Computed values

Within RPBE, AlB2-type UB2 is found to have a spin moment of U of 0.00 μB. Within vdW-DF2, fluorite UO2 is found to have a spin moment of U of 1.71 μB. In experiments on UO2 (Fm-3m), the ordered moment is 1.74 μB (fluorite, for U).